DFT results

At the r2SCAN meta-GGA level, orthorhombic RuCo₂PdSi₈ (Pmmm, #47) shows a density of states within about 0.4 eV of the Fermi level of 0.284 states/eV per atom.

According to LAK, tetragonal Ba₃TaSn₂O₉ (P4/mmm, #123) has a density of states within about 0.4 eV of the Fermi level of 0.078 states/eV per atom.

According to DFT-LDA, hexagonal NbSeTe (P6̄m2, #187) (P-6m2 order with 35% unlike pairs) (remark: doubtful) has a density of states within about 0.4 eV of the Fermi level of 0.808 states/eV per atom.

According to DFT (PBE), trigonal ZrPt₃Se₅Te₃ (P3m1, #156) (+2% biaxial strain in the (0001) plane) has a density of states within about 0.4 eV of the Fermi level of 0.340 states/eV per atom.

At the vdW-DF2 level, monoclinic Mn₂ZnS₃ (C2/m, #12) (C2/m order) (remark: not the ground state) shows a density of states within about 0.4 eV of the Fermi level of 0.521 states/eV per atom, a spin polarisation near the Fermi level of -29.99 % and a largest spin moment on one atom of 4.237 μB.

At the DFT (PBE) level, tetragonal La438 (La₄Ni₃O₈) (I4/mmm, #139) (+1% biaxial strain in the (001) plane) (remark: doubtful) shows a density of states within about 0.4 eV of the Fermi level of 0.276 states/eV per atom.

At the DFT-LDA level, hexagonal Tl₂VCS (P6̄m2, #187) (no spin) shows a density of states within about 0.4 eV of the Fermi level of 0.593 states/eV per atom and an energy relative to the ferromagnetic start of 0.00 meV per V atom.

According to PBEsol+U, monoclinic HfVSe₄ (P2₁/c, #14) has a density of states within about 0.4 eV of the Fermi level of 0.416 states/eV per atom, a spin polarisation near the Fermi level of 49.46 % and a largest spin moment on one atom of 1.779 μB.

According to rev-vdW-DF2, orthorhombic Pt₁₀Zn₃Sn₃ (Amm2, #38) (-1.2% biaxial strain in the (100) plane) (remark: doubtful: the average over energy may be far from the value at the Fermi level itself, and can even change the other way) has a density of states within about 0.4 eV of the Fermi level of 0.310 states/eV per atom.

According to DFT (PBE), orthorhombic ZrMnSn₂ (Pmm2, #25) (spins alternating (010) planes) has a density of states within about 0.4 eV of the Fermi level of 0.706 states/eV per atom, a largest spin moment on one atom of 3.953 μB and an energy relative to the ferromagnetic start of 49.96 meV per Mn atom.

At the r2SCAN meta-GGA level, Sn8C7Ge (P3m1) (+0.8% biaxial strain in the (0001) plane) shows a density of states within about 0.4 eV of the Fermi level of 0.115 states/eV per atom.

At the r2SCAN meta-GGA level, hexagonal WMo₂N₃ (P6₃/mmc, #194) shows a density of states within about 0.4 eV of the Fermi level of 0.448 states/eV per atom.

At the revTPSS level, orthorhombic Hf₃Co₄Ni₂Si₆ (F222, #22) (+0.5% biaxial strain in the (001) plane) shows a density of states within about 0.4 eV of the Fermi level of 0.614 states/eV per atom.

According to DFT (PBEsol), Zr4Cr3N7 (C2/m) (-3% uniaxial strain along [100]) has a density of states within about 0.4 eV of the Fermi level of 0.343 states/eV per atom, a spin polarisation near the Fermi level of -5.17 %, a largest spin moment on one atom of 2.467 μB, an energy relative to the unstrained cell of 12.73 meV/atom and a uniaxial stress, positive in tension of -12.92 GPa.

At the r2SCAN meta-GGA level, Mo2Nb4C3N3 (P3m1) shows a density of states within about 0.4 eV of the Fermi level of 0.318 states/eV per atom.

According to DFT (PBE), Ti5Nb2C3N4 (R3m) (at 8 GPa) has a density of states within about 0.4 eV of the Fermi level of 0.337 states/eV per atom.